formula; space group; case; functional; remark; result
rhombohedral AlF3; -; molybdenum-on-aluminum substitution, under the most favourable growth conditions for the dopant, Δμ_Mo = 0 eV and Δμ_Al = -5.07 eV relative to the elemental phases; r2SCAN with HSE06 band edges; not checked against measurements; defect formation energy of the -2 charge state for EF at the valence band edge 20.57 eV
α-quartz O2Si; -; interstitial copper atom next to a tin-on-silicon substitution, charge +2, spin 1/2, about C1 symmetry, nucleus: O with 1 Si at 1.67 Å, 1 Cu at 1.87 Å and 1 Sn at 2.00 Å, 1.87 Å from the atom with the most spin; HSE06 hybrid DFT; -; l = 1 component of the spin population in the atom's PAW sphere 0.049 electrons
gaseous V(SiMe3)Cl2; -; name: dichloro(trimethylsilyl)vanadium; ωB97M-V//ωB97X-D3(BJ); not checked against measurements; EA_adiab 2.46 eV
Sn; I4_1/amd; white-tin-type structure, (110)[001] shear, other stresses relaxed; r2SCAN meta-GGA; past the first instability in r2SCAN; "volume strain εV under 10.5% applied shear strain 0.5 %; volume strain εV under 12.2% applied shear strain 0.6 %; volume strain εV under 14% applied shear strain 0.8 %; volume strain εV under 17.5% applied shear strain 1.2 %"
initially clean, unterminated 4H-SiC(11-20) after adsorbing 14.9 nm⁻² of F; -; simulation cell with a 1.07 nm² cross-section parallel to the surface; r2SCAN+rVV10; "a rebuilt layer, which a real surface needn't reach; from a provisional projection"; "⟨ICOHP⟩ of F–Si bonds, added F bound to 1 Si -8.91 eV; average covalent bond order ICOBI between F and Si for newly added F bonded to 1 Si 0.67"
pristine aluminum (111) substrate; -; "surface Al atom (bonded to 6 Al, and to F of the adsorbate; 0.4 Å above the adsorbate-free surface's top heavy atom; one of 2 alike) beside reacted MoF6 (split into F4Mo (on Al) and 2 × F (on Al)), at a coverage of 0.91/nm²"; r2SCAN ΔSCF on r2SCAN+rVV10 geometries; "its lab check passed, but had no case like this; other products may be lower"; "BE(Al 2p3/2) relative to the Fermi edge with single-line experimental calibration 73.28 eV; Al 2p3/2 BE shift from the substrate signal 0.63 eV; Al 2p3/2 initial-state shift vs. the substrate line 0.52 eV; Al 2p3/2 XPS shift due to final-state effects, measured from the substrate's own peak 0.11 eV"
zinc-blende ZnS; F-43m; S on Zn's site, net spin 1 μB at charge +1 and 0 μB at charge 0; r2SCAN meta-GGA; "the carrier changes its orbital on the way; one vibration describes it poorly; from an extrapolated curve; such barriers missed their lab check, and real ones can be far lower"; "classical barrier for hole capture at charge state 0 (configuration-coordinate diagram) 0.03 eV; Marcus barrier for valence-band hole capture by the 0 charge state 0.03 eV"
bare AlN(10-10) surface; -; Cl atom (bonded to Cl, and to Al of the surface) of intact adsorbed Cl2, at a coverage of 1.08/nm²; r2SCAN+rVV10; at best metastable, as a reacted form is lower; "r(Cl-Cl) 2.24 Å; adsorbate–substrate bond distance d(Cl–Al) 2.24 Å; Δz above the uppermost heavy atom of the adsorbate-free surface 2.0 Å"
Ag; -; vacancy-mediated manganese diffusion on the silver sublattice, path: the lowest for long-range travel; RPBE; -; barrier height for migration 0.56 eV
a-InGaO (In:Ga = 1:5); -; "Ga atom (bonded to 5 O; 3.72 Å from the defect) at interstitial H (charge -1; as a hydroxyl; nearest metals Ga at 2.2 Å, Ga at 2.4 Å, In at 2.7 Å, In at 3.0 Å and Ga at 3.2 Å)"; HSE06 on r2SCAN geometries; "such values missed their lab check; a learned potential made the glass; metals trap two of the electrons, and in HSE06 such forms are almost never as stable as charge +1; includes a lasting rearrangement of the glass"; NQCC C_Q for Ga-71 10.2 MHz
near-interface V_Ga at Al2SiO5/GaN(0001); -; interface 1 between Ga-polar GaN (0001) and Al2SiO5, 6.1 Å into the GaN, site with 4 N bonds, εF at VBM of GaN, α-Ga reference; HSE06 hybrid DFT; "one site in one model; the defect moves or rebonds away from this site; a hybrid's energy for a metal is a doubtful reference; not checked against measurements"; formation energy, charge state +2 6.18 eV
zinc-blende GaAs; F-43m; Te on As's site next to a vacancy of Ga, net spin 1 μB at charge -1 and 0 μB at charge -2; HISS; such values missed their lab check; "classical (Franck-Condon) emission energy for radiative electron capture at charge -1 0.64 eV; E_abs for electron photoemission to the conduction band from q = -2 (vertical) 1.25 eV; Eem for hole capture at q = -2 (vertical, if radiative) 0.47 eV; vertical absorption energy for exciting a valence band electron to the defect at charge -1 1.07 eV"